Simulation summary

Sb50Te50 glass by r2SCAN+rVV10 (remark: a learned potential made the glass; this method failed its lab check; its conductivities tend to be low) → κ_AF(100 K) 0.153 W m⁻¹ K⁻¹, κ_AF(150 K) 0.159 W m⁻¹ K⁻¹, κ_AF(200 K) 0.162 W m⁻¹ K⁻¹, κ_AF(250 K) 0.163 W m⁻¹ K⁻¹, κ_AF(400 K) 0.164 W m⁻¹ K⁻¹, κ_AF(500 K) 0.164 W m⁻¹ K⁻¹
glassy Co78Zr15B7 by r2SCAN (remark: a learned potential made the glass; this method failed its lab check) → lattice thermal conductivity at 300 K 0.79 W m⁻¹ K⁻¹
amorphous Al45Si30Y25 oxide by r2SCAN+rVV10 (remark: a learned potential made the glass) → ion-clamped dielectric constant 2.87, static permittivity ε_s 9.28
glassy Zr67W28Al5 by r2SCAN (remark: a learned potential made the glass; some cells are partly ordered) → Kubo-Greenwood dc resistivity at T = 300 K 148 uOhm cm
67.9ZrO2·19.1Ta2O5·4.3Nb2O5·8.6TiO2 glass by r2SCAN+rVV10 (remark: a learned potential made the glass; this method failed its lab check; its conductivities tend to be low) → κ_AF(100 K) 0.429 W m⁻¹ K⁻¹, κ_AF(150 K) 0.603 W m⁻¹ K⁻¹, κ_AF(200 K) 0.731 W m⁻¹ K⁻¹, κ_AF(250 K) 0.824 W m⁻¹ K⁻¹, κ_AF(400 K) 0.977 W m⁻¹ K⁻¹, κ_AF(500 K) 1.03 W m⁻¹ K⁻¹
(Al2O3)0.94(Y2O3)0.06 glass by r2SCAN+rVV10 (remark: a learned potential made the glass) → mass per unit volume 3.311 g/cm³, E 159.375 GPa, mean cation coordination number 4.704, mean nearest-neighbour bond distance 1.846 Å, ΔE_f -3.267 eV/atom
amorphous As31Si13Se56 by r2SCAN+rVV10 (remark: a learned potential made the glass; its conductivities tend to be high) → Cahill-Watson-Pohl minimum thermal conductivity at T = 300 K 0.25 W m⁻¹ K⁻¹, high-temperature minimum thermal conductivity (Cahill model) 0.25 W m⁻¹ K⁻¹, longitudinal acoustic velocity 2.15 km/s, shear wave speed 1.12 km/s
Ge13Se57S30 glass by r2SCAN+rVV10 (remark: a learned potential made the glass; this method failed its lab check; its conductivities tend to be low) → κ_AF(600 K) 0.127 W m⁻¹ K⁻¹